DFT results

| compound | space group | case | method | remark | result |
|---|---|---|---|---|---|
| Ge4 S3 Se1 | P-1 | Si dopant on a S site, an ordered alloy, on the 2i site with 3 Ge neighbours at a mean 2.44 Å, in the growth that favours it most, with chemical potentials relative to the elements of -1.06 eV for Si and -0.6 eV for S | r2SCAN+rVV10 with HSE06 band edges | not checked against measurements | formation energy with Fermi level at valence band top (charge +4) 2.53 eV; formation energy with Fermi level at valence band top (charge +3) 2.69 eV; formation energy with Fermi level at valence band top (charge +2) 2.66 eV; formation energy with Fermi level at valence band top (charge +1) 3.04 eV; formation energy with Fermi level at valence band top (charge 0) 3.21 eV; formation energy with Fermi level at valence band top (charge -1) 3.81 eV |
| zinc-blende ZnS | - | Ti dopant on a Zn site, net spin 0 μB at charge +2 and 1 μB at charge +1 | r2SCAN | this method missed its lab check | transition level above valence band (+2/+1) 0.53 eV; transition level below conduction band (+2/+1) 2.18 eV |
| amorphous phase of In-Ga-Zn-O with 2:1:3 cation stoichiometry | - | Zn atom (bonded to 4 O; 3.53 Å from the defect) (the higher in coupling of 2 such) at an O vacancy (charge 0; the missing O was bonded to 3 In; nearest metals In at 1.9 Å, In at 2.0 Å, In at 2.6 Å, Ga at 2.7 Å and Ga at 3.2 Å) | r2SCAN | such values missed their lab check; a learned potential made the glass; the sign means little, as η is near 1 | quadrupole coupling C_Q of ⁶⁷Zn 25.6 MHz; field-gradient asymmetry η 0.94 |
| bare Al(111) substrate | - | ordered monolayer of the alkyne C14H26 (R-C≡CH → RCC* + ½ H2, R = dodecyl), 4.15 molecules per nm², 2 per cell | rev-vdW-DF2 | this kind of calculation missed its lab check | monolayer thickness (from the uncoated surface's top atom to the molecules', not counting H) 13.8 Å |
| amorphous In-Zn-O with In:Zn = 5:1 | - | O atom (bonded to 4 In; 3.15 Å from the defect) at an O vacancy (charge +2; the missing O was bonded to 3 In; nearest metals In at 2.1 Å, In at 2.1 Å, In at 2.7 Å, Zn at 3.0 Å and In at 3.8 Å) | r2SCAN | such values missed their lab check; a learned potential made the glass | quadrupole coupling C_Q of ¹⁷O 3.42 MHz; field-gradient asymmetry η 0.62 |
| rhombohedral LaAlO3 | - | Hf dopant on an Al site neighboring a H interstitial, charge 0, C1 symmetry, local vibrational mode: the 3rd highest of 3 found about its light atoms | r2SCAN | - | share of the mode's kinetic energy (on the defect's H) 0.94; share of the mode's kinetic energy (on an O 2.05 Å from the defect's H) 0.03; share of the mode's kinetic energy (on an O 2.06 Å from the defect's H) 0.03; angle of the motion from the c axis (for the defect's H) 77 degrees |
| aqueous cleavage of the Si-Si bond of SiH2-SiH2 in the ring SiH2(SiH2)5 (a cluster model of amorphous silicon) by HF | - | 3 further explicit waters, etchant at 1 mol/L, associative path | B3LYP-D4/C-PCM | this method missed its lab check | Gibbs energy rise at 25 °C (between the two points that set ωB97M-V's barrier) 120.1 kJ/mol |
| iodine atom on rhodium (111) at a MeCp precoverage of 1.9 per nm² | - | 1.57 nm² cell | rev-vdW-DF2 | this method missed its lab check on clean surfaces; the clean surface's cell may differ in width | change in adsorption energy from the clean surface (positive if weaker) 0.05 eV |
| RuF5* → RuF4* + F* on Ru(0001) precovered with 9.8 O/nm² | - | 1.02 nm² cell | rev-vdW-DF2 | this method missed its lab check on clean surfaces' barriers | activation barrier from the adsorbed reactant 0.89 eV; energy of the transition state relative to the gas-phase reactant -1.25 eV |
| a shorted capacitor of polar (Pca21) Hf0.5Zr0.5O2 (001) between O-ended RuO2(100) electrodes | - | 8 cation planes thick, ordered alloy, rutile RuO2 strained to fit the film, abrupt single-domain model, polarization counted from cubic fluorite, with 1/2 O removed for each outermost cation at its top interface, polarized toward the top interface, polarity named as it started, at the interface that the polarization points away from | r2SCAN+rVV10 | not checked against measurements; the film didn't stay uniform, so its phase and any polarization are only the starting ones; the relaxation didn't fully converge; an electrode reconstructed; the film reconstructed here | areal density of contacts from the film's Hf to the electrode's Ru 6.3 per nm²; shortest length of contacts from the film's Hf to the electrode's Ru 2.98 Å; mean length of contacts from the film's Hf to the electrode's Ru 3.15 Å |
| interstitial H in amorphous In-W-Zn-O with an In:W:Zn atomic ratio of 3:1:2 | - | mean over 4 sites with 3 In around the hydroxyl's O, Fermi level at the conduction band minimum, against ½H2 | HSE06 | a learned potential made the glass; not checked against measurements; single trapped electrons weren't searched, and may be lower in hybrids | formation energy (charge +1) -0.47 eV |
| 2H-WS2 | - | C dopant on a S site neighboring a C dopant on a S site, 2H polytype, at the measured lattice, charge -1, D3h symmetry, local vibrational mode: the highest of 5, shared by the defect's C and C, 2-fold degenerate | r2SCAN | - | harmonic wavenumber 724 cm-1; harmonic wavenumber (from the fewer displacements used to compare functionals) 726 cm-1; harmonic wavenumber (¹³C in place of ¹²C at both of the defect's C) 697 cm-1 |